HSE06 gives WNbK3O7 in #58 a calculated smallest direct gap of 3.19 eV.